Compound, System, Theory, Remark, "Change in charged-state formation energy at EF = VBM, q = -1, hydrostatic ΔV/V = -1.5% [meV]", "Change in charged-state formation energy at EF = VBM, q = -1, hydrostatic ΔV/V = +1.5% [meV]", "E_form(ε_biax = -2%) − E_form(ε_biax = 0), (001) plane, q = -1, EF = EV [meV]", "E_form(ε_biax = +2%) − E_form(ε_biax = 0), (001) plane, q = -1, EF = EV [meV]", "Strain-induced shift in formation energy for the lowest-energy defect orientation, uniaxial stress along [100], -1% strain, q = -1, EF = E_VBM [meV]", "Strain-induced shift in formation energy for the lowest-energy defect orientation, uniaxial stress along [100], +1% strain, q = -1, EF = E_VBM [meV]"
wurtzite aluminum nitride, "titanium at the aluminum position (Ti_{Al}), in its lowest form at each charge", HSE06, not checked against measurements, 145, -146, 604, -629, 112, -116